DFT results

KTe3O6F in R-3, neutral O interstitial, 44-atom cell, from the pure elements by DFT (r2SCAN) → formation energy 0.3 eV
Au3In4Sb2 (gold indium antimonide) in P3m1, No. 156, neutral vacancy on the antimony sublattice (V_Sb) (10-fold site), 36 atoms per supercell, pure elements as reference by r2SCAN+D4 (remark: doubtful: it includes the strain energy of another functional's geometry) → formation energy 0.3 eV
Ca-La-Ga compound Ca2LaGa6 in P-31m, No. 162, neutral vacancy on the gallium sublattice (V_Ga), 54 atoms per supercell, pure elements as reference by PET-OMat-S (machine-learned potential) → formation energy 1.6 eV
Nb-Mo-Ru compound Nb2MoRu in Fm-3m, No. 225, neutral nitrogen interstitial defect (N_i), 32 atoms per supercell, pure elements as reference by r2SCAN+D3(BJ)+SOC → formation energy -0.4 eV